compound & case & theory & remark & standard Gibbs free energy change at 25 °C [kJ mol⁻¹] \\
\hline
aqueous conversion of [Ce(H2PO4)(OH)(H2O)6]²⁺ (dodecahedral, singlet, ligand bound by 1 phosphoryl O, protonated at phosphoryl O ×2) to [Ce(H2PO4)(OH)(H2O)7]²⁺ (tricapped trigonal prismatic, singlet, ligand bound by 1 phosphoryl O, protonated at phosphoryl O ×2) & balanced by liquid water; ligand, in any protonation state: phosphate & LC-ωPBE-D3(BJ)/SMD//B3LYP-D4 with no outer waters & not checked against measurements & 19.1 \\
aqueous conversion of [TiO(C3H2O4)(H2O)3] (distorted octahedral, singlet, ligand bound by 2 carboxyl O) to [Ti(C3H2O4)(OH)2(H2O)2] (octahedral, singlet, ligand bound by 2 carboxyl O) & balanced by liquid water; ligand, in any protonation state: malonate & ωB97M-V/SMD//B3LYP-D4 with no outer waters & not checked against measurements & -3.7 \\
aqueous conversion of [Mn(NH3)(OH)(H2O)4]⁺ (octahedral, sextet) to [Mn(NH3)(OH)(H2O)2]⁺ (tetrahedral, sextet) & atom balance closed with H2O(liq) & ωB97M-V/SMD//B3LYP-D4 with no outer waters & not checked against measurements & 12.0 \\
aqueous conversion of [Ga(C6H4O2)2(H2O)]⁻ (square pyramidal, singlet, ligand bound by 4 phenolic O) to [Ga(C6H4O2)2(H2O)2]⁻ (octahedral, singlet, ligand bound by 4 phenolic O) & balanced by liquid water; ligand, in any protonation state: catecholate & ωB97M-V/SMD//B3LYP-D4 with 12 explicit outer waters and a learned potential's vibrations & not checked against measurements; unsure by about 10 kJ/mol & 4.0 \\
the aqueous conversion of [Cu(C3H6NO3)(H2O)4]⁺ (octahedral, doublet, ligand bound by 1 amine N and 1 carboxyl O, protonated at alcohol O) to [Cu(C3H6NO3)(H2O)3]⁺ (square pyramidal, doublet, ligand bound by 1 amine N and 1 carboxyl O, protonated at alcohol O) & balanced by liquid water; ligand, in any protonation state: L-serinate & LC-ωPBE-D3(BJ)/SMD//B3LYP-D4 with no outer waters & not checked against measurements & -4.8 \\
aqueous conversion of [Ta(HPO4)(OH)4(H2O)]⁻ (octahedral, singlet, ligand bound by 1 phosphoryl O, protonated at phosphoryl O) to [Ta(HPO4)(OH)4]⁻ (octahedral, singlet, ligand bound by 2 phosphoryl O, protonated at phosphoryl O) & balanced by liquid water; ligand, in any protonation state: phosphate & PBE0-D3(BJ)/SMD//B3LYP-D4 with no outer waters & not checked against measurements & 1.7 \\
the aqueous conversion of [Pb(C3H4N2)(H2O)4]²⁺ (roughly square pyramidal, singlet, ligand bound by 1 ring N, protonated at ring N) to [Pb(C3H4N2)(H2O)3]²⁺ (seesaw, singlet, ligand bound by 1 ring N, protonated at ring N) & balanced by liquid water; ligand, in any protonation state: pyrazole & PBE0-D3(BJ)/SMD//B3LYP-D4 with no outer waters & not checked against measurements & -7.6 \\
aqueous conversion of [NbOF3(H2O)2] (distorted octahedral, singlet) to [NbOF3(H2O)3] (pentagonal bipyramidal, singlet) & atom balance closed with H2O(liq) & ωB97M-V/SMD//B3LYP-D4 with no outer waters & not checked against measurements & 25.7 \\
aqueous conversion of [LaCl(H2O)7]²⁺ (square antiprismatic, singlet) to [LaCl(H2O)8]²⁺ (tricapped trigonal prismatic, singlet) & atom balance closed with H2O(liq) & ωB97M-V/SMD//B3LYP-D4 with no outer waters & not checked against measurements & 1.7 \\
aqueous conversion of [Ru(C6H6O7)(H2O)4]⁺ (octahedral, doublet, ligand bound by 1 alcohol O and 1 carboxyl O, protonated at carboxyl O ×2) to [Ru(C6H6O7)(H2O)3]⁺ (octahedral, doublet, ligand bound by 1 alcohol O and 2 carboxyl O, protonated at carboxyl O ×2) & balanced by liquid water; ligand, in any protonation state: citrate & ωB97M-V/SMD//B3LYP-D4 with 12 explicit outer waters and a learned potential's vibrations & not checked against measurements; unsure by about 10 kJ/mol & 0.0 \\
aqueous conversion of [Ba(C3H2O4)(H2O)6] (dodecahedral, singlet, ligand bound by 2 carboxyl O) to [Ba(C3H2O4)(H2O)7] (square antiprismatic, singlet, ligand bound by 1 carboxyl O) & balanced by liquid water; ligand, in any protonation state: malonate & ωB97M-V/SMD//B3LYP-D4 with 12 explicit outer waters and a learned potential's vibrations & not checked against measurements; unsure by about 10 kJ/mol & 18.0 \\
aqueous conversion of [WO(OH)4(H2O)]⁻ (distorted octahedral, doublet) to [WO(OH)4]⁻ (square pyramidal, doublet) & atom balance closed with H2O(liq) & ωB97M-V/SMD//B3LYP-D4 with no outer waters & not checked against measurements & -15.8 \\
the aqueous conversion of [Fe(C3H4N2)(H2O)5]²⁺ (octahedral, quintet, ligand bound by 1 ring N, protonated at ring N) to [Fe(C3H4N2)(H2O)4]²⁺ (trigonal bipyramidal, quintet, ligand bound by 1 ring N, protonated at ring N) & balanced by liquid water; ligand, in any protonation state: imidazole & r²SCAN-D4/SMD//B3LYP-D4 with no outer waters & not checked against measurements & 9.7 \\
aqueous conversion of [Mn(C6H5N3)(H2O)5]²⁺ (octahedral, sextet, ligand bound by 1 ring N, protonated at ring N) to [Mn(C6H5N3)(H2O)6]²⁺ (pentagonal bipyramidal, sextet, ligand bound by 1 ring N, protonated at ring N) & balanced by liquid water; ligand, in any protonation state: benzotriazole & ωB97M-V/SMD//B3LYP-D4 with no outer waters & not checked against measurements & 24.7 \\
aqueous conversion of [Cd(H2O)7]²⁺ (capped trigonal prismatic, singlet) to [Cd(H2O)5]²⁺ (trigonal bipyramidal, singlet) & atom balance closed with H2O(liq) & r²SCAN-D4/SMD//B3LYP-D4 with no outer waters & not checked against measurements & 17.3 \\
aqueous conversion of [Co(S2O3)(H2O)5] (octahedral, quartet, ligand bound by 1 S) to [Co(S2O3)(H2O)3] (trigonal bipyramidal, quartet, ligand bound by 1 S and 1 sulfuryl O) & balanced by liquid water; ligand, in any protonation state: thiosulfate & LC-ωPBE-D3(BJ)/SMD//B3LYP-D4 with no outer waters & not checked against measurements & -1.8 \\
aqueous conversion of [YF3(OH)(H2O)2]⁻ (distorted octahedral, singlet) to [YF3(OH)(H2O)]⁻ (trigonal bipyramidal, singlet) & atom balance closed with H2O(liq) & LC-ωPBE-D3(BJ)/SMD//B3LYP-D4 with no outer waters & not checked against measurements & 1.6 \\
aqueous conversion of [Cu(C2H2N3)(H2O)5]⁺ (octahedral, doublet, ligand bound by 1 ring N) to [Cu(C2H2N3)(H2O)4]⁺ (square pyramidal, doublet, ligand bound by 1 ring N) & balanced by liquid water; ligand, in any protonation state: 1,2,4-triazole & r²SCAN-D4/SMD//B3LYP-D4 with no outer waters & not checked against measurements & 1.3 \\
the aqueous conversion of [Ta(HPO4)(OH)3(H2O)2] (distorted octahedral, singlet, ligand bound by 1 phosphoryl O, protonated at phosphoryl O) to [Ta(HPO4)(OH)3(H2O)] (octahedral, singlet, ligand bound by 2 phosphoryl O, protonated at phosphoryl O) & balanced by liquid water; ligand, in any protonation state: phosphate & r²SCAN-D4/SMD//B3LYP-D4 with no outer waters & not checked against measurements & 0.0 \\
aqueous conversion of [Ni(C2H4O7P2)(H2O)4]²⁻ (octahedral, triplet, ligand bound by 2 phosphoryl O, protonated at alcohol O) to [Ni(C2H4O7P2)(H2O)3]²⁻ (square pyramidal, triplet, ligand bound by 2 phosphoryl O, protonated at alcohol O) & balanced by liquid water; ligand, in any protonation state: 1-hydroxyethane-1,1-diphosphonate & r²SCAN-D4/SMD//B3LYP-D4 with no outer waters & not checked against measurements & 22.2 \\
aqueous conversion of [Ta(C5HF6O2)(OH)4] (distorted octahedral, singlet, ligand bound by 2 carbonyl O) to [Ta(C5HF6O2)(OH)4(H2O)] (octahedral, singlet, ligand bound by 1 carbonyl O) & balanced by liquid water; ligand, in any protonation state: hexafluoroacetylacetonate & r²SCAN-D4/SMD//B3LYP-D4 with no outer waters & not checked against measurements & 22.6 \\
aqueous conversion of [Pb(C2H2N3)(H2O)3]⁺ (distorted seesaw, singlet, ligand bound by 1 ring N) to [Pb(C2H3N3)(OH)(H2O)]⁺ (trigonal pyramidal, singlet, ligand bound by 1 ring N, protonated at ring N) & balanced by liquid water; ligand, in any protonation state: 1,2,4-triazole & LC-ωPBE-D3(BJ)/SMD//B3LYP-D4 with no outer waters & not checked against measurements & 0.8 \\
aqueous conversion of [Zr(C2H4NO2)2(OH)2(H2O)] (capped octahedral, singlet, ligand bound by 2 amine N and 2 carboxyl O) to [Zr(C2H4NO2)(C2H5NO2)(OH)3(H2O)] (octahedral, singlet, ligand bound by 2 carboxyl O, protonated at amine N) & balanced by liquid water; ligand, in any protonation state: glycinate & r²SCAN-D4/SMD//B3LYP-D4 with no outer waters & not checked against measurements & -1.7 \\
aqueous conversion of [Co(C4H4O6)(H2O)4]⁺ (octahedral, singlet, ligand bound by 1 alcohol O and 1 carboxyl O, protonated at alcohol O and carboxyl O) to [Co(C4H4O6)(H2O)3]⁺ (octahedral, singlet, ligand bound by 1 alcohol OH and 2 carboxyl O, protonated at alcohol O and coordinated alcohol O) & balanced by liquid water; ligand, in any protonation state: L-tartrate & r²SCAN-D4/SMD//B3LYP-D4 with no outer waters & not checked against measurements & 14.8 \\
the aqueous conversion of [Ce(C2H5NO2)(OH)(H2O)5]³⁺ (distorted dodecahedral, singlet, ligand bound by 2 carboxyl O, protonated at amine N) to [Ce(C2H5NO2)(OH)(H2O)6]³⁺ (dodecahedral, singlet, ligand bound by 1 carboxyl O, protonated at amine N) & balanced by liquid water; ligand, in any protonation state: glycinate & PBE0-D3(BJ)/SMD//B3LYP-D4 with no outer waters & not checked against measurements & 7.7 \\
aqueous conversion of [Mn(C5H7O2)(H2O)4]⁺ (octahedral, sextet, ligand bound by 2 carbonyl O) to [Mn(C5H7O2)(H2O)3]⁺ (trigonal bipyramidal, sextet, ligand bound by 2 carbonyl O) & balanced by liquid water; ligand, in any protonation state: acetylacetonate & r²SCAN-D4/SMD//B3LYP-D4 with no outer waters & not checked against measurements & 11.6 \\
aqueous conversion of [Mn(HO2)(OH)(H2O)4] (octahedral, sextet, ligand bound by 1 O, protonated at O) to [Mn(H2O2)(OH)2(H2O)3] (octahedral, sextet, ligand bound by 1 OH, protonated at O and coordinated O) & balanced by liquid water; ligand, in any protonation state: peroxide & ωB97M-V/SMD//B3LYP-D4 with no outer waters & not checked against measurements & 0.2 \\
aqueous conversion of [Sr(C3H2O4)(H2O)6] (square antiprismatic, singlet, ligand bound by 2 carboxyl O) to [Sr(C3H2O4)(H2O)7] (square antiprismatic, singlet, ligand bound by 1 carboxyl O) & balanced by liquid water; ligand, in any protonation state: malonate & LC-ωPBE-D3(BJ)/SMD//B3LYP-D4 with no outer waters & not checked against measurements & 3.9 \\
aqueous conversion of [Cu(C6H5O2)(H2O)3]⁺ (square pyramidal, doublet, ligand bound by 1 phenolic O and 1 phenolic OH, protonated at coordinated phenolic O) to [Cu(C6H5O2)(H2O)5]⁺ (octahedral, doublet, ligand bound by 1 phenolic O, protonated at phenolic O) & balanced by liquid water; ligand, in any protonation state: catecholate & PBE0-D3(BJ)/SMD//B3LYP-D4 with no outer waters & not checked against measurements & 10.5 \\
aqueous conversion of [CdF(OH)(H2O)3] (distorted trigonal bipyramidal, singlet) to [CdF(OH)(H2O)2] (tetrahedral, singlet) & atom balance closed with H2O(liq) & ωB97M-V/SMD//B3LYP-D4 with no outer waters & not checked against measurements; a structure keeps a stray imaginary mode & 0.5 \\
aqueous conversion of [Sn(H2PO4)(H2O)4]⁺ (roughly square pyramidal, singlet, ligand bound by 1 phosphoryl O, protonated at phosphoryl O ×2) to [Sn(H2PO4)(H2O)2]⁺ (trigonal pyramidal, singlet, ligand bound by 1 phosphoryl O, protonated at phosphoryl O ×2) & balanced by liquid water; ligand, in any protonation state: phosphate & ωB97M-V/SMD//B3LYP-D4 with no outer waters & not checked against measurements & 9.8 \\
aqueous conversion of [Si(C3H2O4)(C3H3O4)(OH)(H2O)2] (octahedral, singlet, ligand bound by 3 carboxyl O, protonated at carboxyl O) to [Si(C3H3O4)2(OH)2] (tetrahedral, singlet, ligand bound by 2 carboxyl O, protonated at carboxyl O ×2) & balanced by liquid water; ligand, in any protonation state: malonate & LC-ωPBE-D3(BJ)/SMD//B3LYP-D4 with no outer waters & not checked against measurements & -14.8 \\